DFT results

| crystal | space group | theory | remark | net magnetic moment [μB/atom] |
|---|---|---|---|---|
| triclinic LiTi7V7O28S | P1 | r2SCAN+U | - | 0.3 |
| InAl(BO3)2 | R-3 | r2SCAN | - | 0.0 |
| cubic GaSc3O6 | Ia-3 | r2SCAN | - | 0.0 |
| monoclinic AgBO2 | Cc | HSE06 | - | 0.0 |
| rhombohedral Sn3Rh2S3 | R-3 | r2SCAN+rVV10 | - | 0.0 |
| 1T-TiTe2 | P-3m1 | rev-vdW-DF2 | - | 0.0 |
| monoclinic Sn17Ti5Sb2O48 | C2 | r2SCANh | - | 0.0 |
| tetragonal Al7Mg16Cu7Tl2Se32 | P-42m | r2SCANh | - | 0.0 |
| Li4Zn27TeO32 | P-4 | r2SCAN | - | 0.0 |
| orthorhombic Al6MoTi | Cmmm | r2SCAN | - | 0.0 |
| rhombohedral Ti4KO3N2 | R-3m | r2SCAN+rVV10 | - | 0.0 |
| orthorhombic CdYTlS3 | Cmcm | r2SCAN | - | 0.0 |
| cubic ReMn31N32 | Pm-3m | r2SCAN | - | 0.0 |
| orthorhombic ordered Mg0.5Zn0.5O | Imma | HSE06 | - | 0.0 |
| Pb2TiS4 | Pbam | r2SCAN+rVV10 | - | 0.0 |
| cubic Rh2NiO4 | - | r2SCAN+U | - | 0.0 |
| hexagonal GaFe4Ge | P-62m | r2SCAN | - | 1.5 |
| tetragonal TiZrSc3N5 | I4mm | PBEsol | - | 0.0 |
| SrMn3(P2O7)2 | P21/c | r2SCAN+U | the magnetic order is undecided | 0.2 |
| orthorhombic Cu3O4 | Cmmm | r2SCAN+U+rVV10 | - | 0.1 |
| hexagonal Fe2Zr2GeSi | P-6 | r2SCAN | - | 0.0 |
| V5O8(PO4)3 | P4/n | HSE06 | - | 0.0 |
| orthorhombic CoCdO3 | Pnma | r2SCAN | - | 0.0 |
| tetragonal ZrSr3O5 | P4/mbm | r2SCAN+rVV10 | - | 0.0 |